When BiGaSe3 (space group #11) is calculated with r2SCAN+rVV10, the linear pressure coefficient of Eg is -70.8 meV/GPa, the calculated bandgap volume deformation potential αV is 1.69 eV, the calculated direct-gap volume deformation potential aV is -0.97 eV and the bulk modulus under hydrostatic loading is 23.9 GPa.
We ran r2SCAN+rVV10 shifted to the HSE06 gap on GaSiAsS (space group P3m1) and found that its RI at 589 nm (polarization ⊥ c) is 3.12 and its real part of the refractive index for E ∥ c at 589 nm is 3.00.